Crystal	Space group	Case	Functional	Remark	Result
Al3Sc	Pm-3m	L12 structure, in uniaxial strain normal to (111), lateral lattice held	r2SCAN meta-GGA	-	stiffness of the softest long-wavelength acoustic wave (at 15% tensile strain) 14.7 GPa
non-crystalline Na$_2$Si$_2$O$_5$	-	reaction Na-O + H2 → Na-H + H-O of one molecule with one Na-O bond, at one 2.41 Å bond picked for a low transition state, with the attacked Na bonded to 4 O, and the leaving O to 1 Si and 4 Na at angles of 76°, 89°, 112° and 137° to the bond	rev-vdW-DF2 on r2SCAN+rVV10 geometries	barely checked against measurements; a learned potential made the glass; other bonds change too; probably about 0.2 eV too low, to judge by coupled cluster on molecules; the search is unsure in glasses with a metal	transition-state energy (relative to the free gas and the empty glass) 1.54 eV
splitting of surface-bound MoO$_2$Br$_2$ into adsorbed MoO$_2$Br and one bromine adatom on the silicon-terminated (110) face of Mo$_3$Si precovered with 14.8 hydrogen atoms per square nanometer	-	1.35 nm² cell	r2SCAN+rVV10//rev-vdW-DF2	the same calculation in rev-vdW-DF2 missed its lab check on clean surfaces' barriers; the barrier may be too high, as the path starts above the reactants' lowest state; the layer rearranges into a higher form than its reference, and a lower one may exist	energy of the transition state relative to the gas-phase reactant -2.26 eV; energy of the transition state less that on the clean surface, both relative to the gas 0.79 eV
α-gallium nitride	-	Si-on-Ga substitution adjacent to a Fe-on-Ga substitution, charge +1, spin 5/2, about C1 symmetry, nucleus: Ga with 4 N at 1.94 to 1.96 Å, 3.2 Å from the atom with the most spin	PBEsol on HSE06 geometries	the isotropic part lacks core polarization	isotropic ⁶⁹Ga hyperfine coupling a 9.51 MHz; axial ⁶⁹Ga hyperfine coupling b (A∥ = a + 2b) 1.31 MHz
gas-phase dissociation Mg(OH)(acac)⁻ → Mg(acac)⁻ + OH	-	acac: acetylacetonato	ωB97M-V//ωB97X-D3(BJ)	not checked against measurements	dissociation energy at 0 K 4.56 eV
gas-phase EI fragmentation CoCl(CO)$_3$ + e⁻ → [Co(CO)$_3$]⁺ + Cl + 2e⁻	-	-	CCSD(T)//ωB97X-D3(BJ)	not checked against measurements; some of this molecule's thresholds have a large triples correction; a ground state's spin is unsure	thermochemical threshold energy at 0 K 10.79 eV
Ti:Hf$_{0.5}$Zr$_{0.5}$O$_2$ in the antipolar Pbca phase, 12.5 cation% Ti	-	clamped to the polar phase's (111) plane at 0% biaxial strain, in its own lowest orientation, one quasi-random Hf14Zr14Ti4O64 cell	r2SCAN+rVV10	-	volume per cation site 32.69 Å³; mean in-plane stress (positive if tensile) 1.4 GPa
adsorbed COS on a bare monoclinic ZrO$_2$ (-111) surface	-	coverage 0.75 per nm², intact	r2SCAN+rVV10	-	net Bader charge on the adsorbate -0.13 e; vacuum level shift on adsorption 0.44 eV